Calculated properties

| Formula | Space group | measured | Functional | Result |
|---|---|---|---|---|
| LiSc3O | Pm-3m, #221 | - | DFT-r2SCAN | D_calc 2.98 g/cm³; energy above the convex hull of competing phases 148 meV per atom; crystal binding energy relative to isolated atoms 4.45 eV atom⁻¹; N(E_F) 0.95 per eV per atom |
| Ca6Zn3Ga5 | Pmm2, #25 | - | r2SCAN+rVV10 | D_calc 3.98 g/cm³; crystal binding energy relative to isolated atoms 2.84 eV atom⁻¹; N(E_F) 0.449 per eV per atom |
| pyrochlore yttrium pyrogermanate | Fd-3m, #227 | - | DFT-r2SCAN | D_calc 5.93 g/cm³; energy above the convex hull of competing phases -48 meV per atom; crystal binding energy relative to isolated atoms 6.12 eV atom⁻¹ |
| KNb5O13 | Pbcm | - | DFT-r2SCAN | D_calc 4.58 g/cm³; energy above the convex hull of competing phases -11 meV per atom; crystal binding energy relative to isolated atoms 6.56 eV atom⁻¹ |
| Rb3Ta(O2)4 (rubidium tetraperoxotantalate) | I-42m, #121 | - | DFT-r2SCAN | D_calc 4.67 g/cm³; energy above the convex hull of competing phases 96 meV per atom; crystal binding energy relative to isolated atoms 4.31 eV atom⁻¹ |
| YCuSe2 | P3m1, #156 | YCuSe2 (trigonal, P-3): density = 5.57 g/cm³ (X-ray) | DFT-r2SCAN | D_calc 5.58 g/cm³; energy above the convex hull of competing phases 12 meV per atom; crystal binding energy relative to isolated atoms 4.69 eV atom⁻¹ |
| ScTaO4 (scandium tantalate) | Pnc2, #30 | - | DFT-r2SCAN | D_calc 6.89 g/cm³; energy above the convex hull of competing phases 17 meV per atom; crystal binding energy relative to isolated atoms 7.36 eV atom⁻¹ |
| PdCl2 (palladium(II) chloride) | C2/m, #12 | PdCl2 (phase not stated): density = 4.08 g/cm³ (291 K), cohesive energy = 2.83 eV per atom (heats of formation) | r2SCAN+rVV10 | D_calc 4.29 g/cm³; energy above the convex hull of competing phases 41 meV per atom; crystal binding energy relative to isolated atoms 3.03 eV atom⁻¹ |
| BiBr (bismuth monobromide) | C2/m, #12 | - | r2SCAN+rVV10 | D_calc 6.90 g/cm³; energy above the convex hull of competing phases 17 meV per atom; crystal binding energy relative to isolated atoms 2.54 eV atom⁻¹ |
| NaScF4 (sodium scandium tetrafluoride) | P4/nbm, #125 | - | DFT-r2SCAN | D_calc 3.45 g/cm³; crystal binding energy relative to isolated atoms 5.25 eV atom⁻¹ |
| lithium tungstate-II | - | - | DFT-r2SCAN | D_calc 5.83 g/cm³; energy above the convex hull of competing phases -29 meV per atom; crystal binding energy relative to isolated atoms 5.63 eV atom⁻¹ |
| CaPbBr4 | Pnc2, #30 | - | rev-vdW-DF2 | D_calc 4.54 g/cm³ |
| BaOsB | P4/nmm, #129 | - | DFT-r2SCAN | D_calc 6.95 g/cm³; energy above the convex hull of competing phases 12 meV per atom; crystal binding energy relative to isolated atoms 5.66 eV atom⁻¹; N(E_F) 0.84 per eV per atom |
| PaON | P4/nmm, #129 | - | r2SCAN+rVV10 | D_calc 11.04 g/cm³; crystal binding energy relative to isolated atoms 7.91 eV atom⁻¹ |
| RaGaH3 | R3m, #160 | - | DFT-r2SCAN | D_calc 5.99 g/cm³; crystal binding energy relative to isolated atoms 2.50 eV atom⁻¹; N(E_F) 0.016 per eV per atom |
| PaAs | Fm-3m | - | DFT-r2SCAN | D_calc 10.52 g/cm³; energy above the convex hull of competing phases -166 meV per atom; crystal binding energy relative to isolated atoms 5.83 eV atom⁻¹; N(E_F) 0.82 per eV per atom |
| MoBr2F2 | Cmmm, #65 | - | rev-vdW-DF2 | D_calc 4.67 g/cm³; energy above the convex hull of competing phases 75 meV per atom; N(E_F) 0.92 per eV per atom |
| SrPbI4 | P2/c, #13 | - | r2SCAN+rVV10 | D_calc 5.26 g/cm³; energy above the convex hull of competing phases 45 meV per atom; crystal binding energy relative to isolated atoms 3.10 eV atom⁻¹ |
| Ba2Sr2Ti3GeO12 | Pn-3m, #224 | - | DFT-PBEsol | D_calc 5.95 g/cm³ |
| TiNbCN | R3m, #160 | - | DFT-r2SCAN | D_calc 6.64 g/cm³; energy above the convex hull of competing phases 74 meV per atom; crystal binding energy relative to isolated atoms 7.10 eV atom⁻¹; N(E_F) 0.33 per eV per atom |
| SrSbSe2F | P4/nmm, #129 | - | r2SCAN+rVV10 | D_calc 5.36 g/cm³; energy above the convex hull of competing phases -9 meV per atom; N(E_F) 0.01 per eV per atom |
| CaLu2Po4 | P2/m, #10 | - | r2SCAN+rVV10 | D_calc 8.27 g/cm³; energy above the convex hull of competing phases 15 meV per atom; crystal binding energy relative to isolated atoms 4.33 eV atom⁻¹ |
| Co8S9Cl60 | C2 | - | DFT-r2SCAN | D_calc 2.57 g/cm³; energy above the convex hull of competing phases 49 meV per atom; crystal binding energy relative to isolated atoms 2.32 eV atom⁻¹ |
| SrHgTl2 | P4/mmm, #123 | - | DFT-PBEsol | D_calc 10.31 g/cm³; N(E_F) 0.58 per eV per atom |